* low quartz (SiO2), C_i, charge +2, atom: O with 1 C at 1.28 Å and 1 Si at 1.73 Å, 1.3 Å from the defect: PBEsol ΔSCF on r²SCAN geometries (remark: such values missed their lab check; metastable, as the same atoms form a lower defect) binding-energy shift of the O 1s photoemission peak from its position in the defect-free material 3.68 eV
* amorphous InGaZnO4 of low density (4.75 g/cm³), Zn atom (bonded to 3 O at 1.84 to 1.99 Å), defect-free, quenched sample 6: LAK on r²SCAN geometries (remark: such values missed their lab check; a learned potential made the glass) ⁶⁷Zn NMR quadrupolar coupling parameter C_Q 51.5 MHz
* reaction Ru(EtCp)(dmpd)* → Ru(CH3C(CH)CHC(CH2)CH3)(EtCp)* + H* on Ru(0001) precovered with 5.0 O per nm², 1.59 nm² cell, dmpd: 2,4-dimethylpentadienyl: RPBE//rev-vdW-DF2 (remark: the reactant is unbound in this method, so this means little) forward barrier Ea,fwd, referenced to the adsorbed reactant 1.41 eV
* am-HfO2 with 6.7 F per nm² of surface, reaction Hf* + 4 F* + H(Me2amd)(g) → Hf vacancy + HfF3(Me2amd)(g) + HF(g) (Me2amd = N,N'-dimethylacetamidinate) at a top Hf atom (originally bonded to 5 F and 1 O), surface area of 1.19 nm² per cell: r²SCAN+rVV10 (remark: this method missed its lab check on which materials etch; one patch of a glass that a learned potential made; the surface is metastable, as it has a lower form) overall reaction energy per removed atom 4.51 eV